Calculated properties

crystal, space group, system, theory, remark, result
Ir5 Rh1 Sn8, P1, -, r2SCAN meta-GGA, -, density of electronic states g(E) within roughly 0.4 eV on either side of the Fermi level 0.490 states/eV per atom; mixing energy relative to Rh3Sn4 and Ir3Sn4 in the C2/m structure -1.693 meV atom⁻¹
Al1 Ga2 N2 P1, P3m1, "V_Ga (q = 0) center (next to 1 N), simulation box of 24 atoms", HSE06 hybrid DFT, -, density of electronic states g(E) within roughly 0.4 eV on either side of the Fermi level 0.103 states/eV per atom
L10 NiFe, -, "Mn_Fe center, substituted fraction x = 1/16", DFT (PBEsol), -, density of electronic states g(E) within roughly 0.4 eV on either side of the Fermi level 0.907 states/eV per atom; spin polarization near EF -10.85 %; total spin moment ms of the cell 49.84 Bohr magnetons; largest local spin magnetic moment μ_spin 2.581 Bohr magnetons
In2FeRuGa2, Amm2, -, OFR2, -, density of electronic states g(E) within roughly 0.4 eV on either side of the Fermi level 0.652 states/eV per atom; spin polarization near EF -5.57 %; largest local spin magnetic moment μ_spin 1.670 Bohr magnetons
Ba1 P2 Rh2, I4/mmm, -, rev-vdW-DF2, -, density of electronic states g(E) within roughly 0.4 eV on either side of the Fermi level 0.683 states/eV per atom
Ti5NbIr6, Immm, "neutral Ti vacancy (next to 8 Ir, 2 Nb and 2 Ti), 24-atom cell", HSE06 hybrid DFT, -, density of electronic states g(E) within roughly 0.4 eV on either side of the Fermi level 0.438 states/eV per atom
C1 Sb1 Ti2, R-3m, "B_C center, substituted fraction x = 1/7", vdW-DF2, -, density of electronic states g(E) within roughly 0.4 eV on either side of the Fermi level 0.830 states/eV per atom
ordered ZrSb0.5As0.25P0.25, P-3m1, "V_Zr (q = 0) center (3-fold site), simulation box of 32 atoms", OFR2, -, density of electronic states g(E) within roughly 0.4 eV on either side of the Fermi level 0.457 states/eV per atom
Al2 Ca1 Zn4, I4/mmm, "V_Zn (q = 0) center, simulation box of 28 atoms", HSE06 hybrid DFT, -, density of electronic states g(E) within roughly 0.4 eV on either side of the Fermi level 0.296 states/eV per atom
YbRu2P2, I4/mmm, "neutral Ru-on-Yb antisite, 25-atom cell", MS-B86bl, -, density of electronic states g(E) within roughly 0.4 eV on either side of the Fermi level 0.394 states/eV per atom
Rh3NiZn4, P4/mmm, "Ga substituting for Zn (14-fold site), 12.5% Ga", r2SCAN meta-GGA, -, density of electronic states g(E) within roughly 0.4 eV on either side of the Fermi level 0.503 states/eV per atom
N3 O2 Zr8, C2/m, -, r2SCAN+SOC, -, density of electronic states g(E) within roughly 0.4 eV on either side of the Fermi level 0.478 states/eV per atom
Al3 Fe2 Pt1, P4/mmm, "V_Fe (q = 0) center, simulation box of 24 atoms", DFT (PBEsol), -, density of electronic states g(E) within roughly 0.4 eV on either side of the Fermi level 0.734 states/eV per atom; spin polarization near EF -3.45 %; total spin moment ms of the cell 0.246 Bohr magnetons; largest local spin magnetic moment μ_spin 0.082 Bohr magnetons
Cu8 Pd1 Sc3, P3m1, "Pd_Cu (q = 0) center (site 1 of 4), simulation box of 36 atoms", r2SCAN meta-GGA, -, density of electronic states g(E) within roughly 0.4 eV on either side of the Fermi level 0.571 states/eV per atom
Cu2 Ge1 Se1 Te2, Cm, -, optPBE-vdW, -, density of electronic states g(E) within roughly 0.4 eV on either side of the Fermi level 0.292 states/eV per atom
Ge4 Nb2 Sb4 Ta1 V1, I4mm, -, MGGAC, -, density of electronic states g(E) within roughly 0.4 eV on either side of the Fermi level 0.252 states/eV per atom
Ge1 Mn2 Ni5, Pbam, "V_Ni (q = 0) center (site 2 of 3), simulation box of 32 atoms", r2SCAN meta-GGA, -, density of electronic states g(E) within roughly 0.4 eV on either side of the Fermi level 0.435 states/eV per atom; spin polarization near EF -11.00 %; total spin moment ms of the cell 40.57 Bohr magnetons; largest local spin magnetic moment μ_spin 3.846 Bohr magnetons
Cu1 Ta1 Zn2, P4mm, "Hg_Zn center (next to 4 Ta and 8 Zn), substituted fraction x = 1/16", r2SCAN meta-GGA, -, density of electronic states g(E) within roughly 0.4 eV on either side of the Fermi level 0.388 states/eV per atom
MgAu8Al2, P-1, "Si substituting for Al, 1 in 6", r2SCAN meta-GGA, -, density of electronic states g(E) within roughly 0.4 eV on either side of the Fermi level 0.231 states/eV per atom
Co1 Sb2 Ti6, P-62m, "Sb_Ti (q = 0) center (14-fold site), simulation box of 27 atoms", HSE06 hybrid DFT, -, density of electronic states g(E) within roughly 0.4 eV on either side of the Fermi level 0.553 states/eV per atom
CaInGe, P63/mmc, -, DFT (PBEsol), -, density of electronic states g(E) within roughly 0.4 eV on either side of the Fermi level 0.228 states/eV per atom
Fe1 La1 P2 Ru1, I-4m2, -, vdW-DF3-opt2, -, density of electronic states g(E) within roughly 0.4 eV on either side of the Fermi level 0.605 states/eV per atom
NbIrCu4, F-43m, "Pd substituting for Cu, 1 in 16", DFT-LDA, -, density of electronic states g(E) within roughly 0.4 eV on either side of the Fermi level 0.417 states/eV per atom
Mg7Zn, P-6m2, "neutral Mg-on-Zn antisite, 48-atom cell", HSE06 hybrid DFT, doubtful, density of electronic states g(E) within roughly 0.4 eV on either side of the Fermi level 0.284 states/eV per atom
C1 Cr1 Mo1 N1, P-3m1, "V_Mo (q = 0) center (next to 6 C), simulation box of 32 atoms", DFT (PBEsol), -, density of electronic states g(E) within roughly 0.4 eV on either side of the Fermi level 0.324 states/eV per atom
AlB2-type hafnium diboride, -, "W_Hf center, substituted fraction x = 1/8", r2SCAN meta-GGA, -, density of electronic states g(E) within roughly 0.4 eV on either side of the Fermi level 0.153 states/eV per atom
Ca2Zn4In3Ga, P-4m2, -, r2SCAN+D3(BJ)-ATM, -, density of electronic states g(E) within roughly 0.4 eV on either side of the Fermi level 0.339 states/eV per atom
Co7Ni2, P-31m, "neutral Ni vacancy, 27-atom cell", r2SCAN meta-GGA, -, density of electronic states g(E) within roughly 0.4 eV on either side of the Fermi level 0.913 states/eV per atom; spin polarization near EF -67.41 %; total spin moment ms of the cell 42.56 Bohr magnetons; largest local spin magnetic moment μ_spin 2.074 Bohr magnetons
Al1 As3 In5 Sb3, Amm2, "S_As center (next to 6 In), substituted fraction x = 1/12", HSE06 hybrid DFT, -, density of electronic states g(E) within roughly 0.4 eV on either side of the Fermi level 0.310 states/eV per atom
1T-VS2, P-3m1, "In substituting for V, 1 in 9", HSE06+D3(BJ), -, density of electronic states g(E) within roughly 0.4 eV on either side of the Fermi level 0.176 states/eV per atom; spin polarization near EF 64.68 %; total spin moment ms of the cell 7.122 Bohr magnetons; largest local spin magnetic moment μ_spin 1.502 Bohr magnetons
MnFe3, P63/mmc, -, mBEEF, doubtful, density of electronic states g(E) within roughly 0.4 eV on either side of the Fermi level 0.893 states/eV per atom; spin polarization near EF -6.13 %; largest local spin magnetic moment μ_spin 3.216 Bohr magnetons
Ag1 Au3 Cu2 Sn2, Pm, "Au_Cu (q = 0) center (next to 2 Ag, 3 Au, 2 Cu and 3 Sn), simulation box of 32 atoms", AM05, -, density of electronic states g(E) within roughly 0.4 eV on either side of the Fermi level 0.324 states/eV per atom